Q: What does r2SCAN give for tetragonal ScCo7Ga16 (I4/mmm)?
A: The largest atomic moment is 1.21 μB, the magnetisation is 0.09 T and the size of the spin polarisation at Fermi level is 11 %.

Q: What does r²SCANh give for tetragonal Nb18O19 (P4/mmm)?
A: The largest atomic moment is 0.16 μB and the magnetisation is 0.01 T.